Computed values

| Crystal | Symmetry | Method | Remark | Heat of formation [eV/atom] | experimental value |
|---|---|---|---|---|---|
| Cd3SeTe2 | P-6m2, no. 187 | PET-OMat-S (machine-learned potential) | - | -0.29 | - |
| ordered InGa0.5Al0.5O3 | Cm, no. 8 | DFT-LDA | doubtful: it includes the strain energy of another functional's geometry | -2.24 | - |
| IrRuGeSi | Pmn21 | DFT-LDA | doubtful: it includes the strain energy of another functional's geometry | -0.49 | - |
| Cu2SnO4 | Fd-3m | DFT-LDA | doubtful: it includes the strain energy of another functional's geometry | -0.99 | - |
| MgCdGe | I-4m2 | SevenNet-0 (machine-learned potential) | doubtful: it relaxed to a cell whose proportions differ from the given one's by over 8% | 0.07 | - |
| MgZn | P-6m2 | r²SCAN | doubtful: it includes the strain energy of another functional's geometry | 0.01 | MgZn (phase not stated): formation enthalpy -0.0912 eV/atom |
| MoZrN2 | P-3m1, no. 164 | GGA-PBEsol | - | -1.05 | - |
| ordered Mg0.5Zn0.5O | Cm, no. 8 | vdW-DF-cx | - | -2.31 | - |
| ordered SnS0.25Se0.25Te0.5 | C2/m, no. 12 | GGA-PBE | - | -0.34 | - |
| Zn5Se4Te | Imm2 | PBEsol+D3(BJ) | doubtful: it includes the strain energy of another functional's geometry | -0.53 | - |
| CuAl | Imma, no. 74 | PET-MAD-S 1.6 (machine-learned potential) | - | -0.11 | CuAl (C2/m): formation enthalpy -9.8 kcal/mol, or -0.212 eV/atom (298 K) |
| ordered Cd0.5Zn0.5O | R-3m, no. 166 | GGA-PBE | - | -1.10 | - |
| ZrAg2BaTe4 | Cmm2, no. 35 | r²SCAN | - | -0.88 | - |
| Rh2P | Fm-3m | rSCAN | - | -0.79 | - |
| sederholmite (nickel selenide) | - | DFT-LDA | doubtful: it includes the strain energy of another functional's geometry | -0.28 | NiSe (phase not stated): formation enthalpy -74.893 kJ/mol |
| CdK2H2Br2 | P4/mmm, no. 123 | MACE-MPA-0+D3(BJ) (machine-learned potential) | - | -0.96 | - |